| Crystal | Space group | Method | Remark | Energy of formation [eV/atom] |
|---|---|---|---|---|
| RbCaNi4As4 | P4/mmm | DFT-PBE | - | -0.5 |
| Ba2DyCoO5 | P2_1 | PBE+U | - | -2.9 |
| strontium iron niobate | P4/mmm | PBE+rVV10L | doubtful: it includes the strain energy of another functional's geometry | -2.5 |
| Al4Se3S | P3m1 | PBE+D3(BJ) | - | -0.7 |
| MnCo7 | P4/mmm | SevenNet-l3i5 (machine-learned potential) | - | 0.0 |
| Ca2NbSnO6 | P4/mmm | DFT-PBEsol | - | -2.5 |
| YNi3 | Pm-3m | DFT-PBEsol | - | -0.2 |
| SrAg4Bi2 | R-3m | SCAN | doubtful: it includes the strain energy of another functional's geometry | -0.2 |
| SiGe9 | R3m | MACE-MPA-0 (machine-learned potential) | - | 0.0 |
| HfFeSb3 | Pbcm | DFT-PBE | - | -0.2 |
| Pt4Mn3Al | Im-3m | DFT-PBEsol | not the ground state | -0.4 |
| ZnIn2GeO6 | P-6m2 | DFT-r2SCAN | doubtful: it includes the strain energy of another functional's geometry | -1.7 |
| InGa2AlSb4 | Cm | PET-OMat-S (machine-learned potential) | - | -0.1 |
| Ga4Sb3As | P-43m | DFT-PBEsol | - | -0.1 |
| CsCuO | Cmcm | SevenNet-0 (machine-learned potential) | - | -1.0 |
| Ag6GaSn | Pmm2 | PET-MAD-S 1.6 (machine-learned potential) | - | 0.0 |
| CsCl-type CoFe | - | DFT-PBE | - | -0.1 |
| Fe3PtPd4Ni4 | Pmm2 | DFT-PBE | - | -0.1 |
| Sc2GaAlN4 | Pmm2 | DFT-PBE | - | -1.2 |
| ZrSiC2 | P-4m2 | SevenNet-0 (machine-learned potential) | doubtful: it relaxed to a cell whose proportions differ from the given one's by over 8% | -0.1 |
| V2W2SSe7 | P3m1 | r2SCAN+D3(BJ)-ATM | doubtful: it includes the strain energy of another functional's geometry | -0.8 |
| AlB3As4 | Imm2 | r2SCAN+D3(BJ) | - | 0.4 |
| In5AlAs6 | P3m1 | DFT-PBE | - | -0.3 |
| V2Se2Te | R3m | vdW-DF2 | doubtful: it includes the strain energy of another functional's geometry | -0.4 |